Calculated properties

Formula; System; Theory; Remark; Electron affinity [eV]
MoSSe; 2D sheet; GGA-PBEsol; doubtful; 4.4
Ge2SbBiSe5; 2D sheet, bilayer, 180° twist, Se above subsurface Se; HSE; doubtful; 4.6
GeSc2Se2Te2; 2D sheet; rev-vdW-DF2; doubtful; 5.2
InGaSe2; 2D sheet, double layer, interlayer rotation 180°, Se at the In top site; PBE+D3(BJ); doubtful; 4.7
WSSe; 2D sheet, parallel-stacked bilayer with Se in the hollow position; LDA+SOC; doubtful; 4.9
InGaTe2; sheet; HSEsol; doubtful; 3.9
BeSiCS; 2D sheet; HSE06@PBE; doubtful; 4.1
GeScSbSe4; 2D sheet, double layer, interlayer rotation 180°, Se at the Sb top site; LDA; -; 5.1